## ZnF2(100) (P42/mnm)/Si3N4(10-10) (P31c)
r2SCAN+rVV10 with HSE06 band edges results
hole barrier from the film into the substrate: -3.25 eV
electron barrier from the substrate into the film: -3.24 eV

## 1L-BiClTe/1L-TiNBr
r2SCAN+rVV10 with HSE06 band edges results
electron barrier from the bottom layer into the top layer: 0.914 eV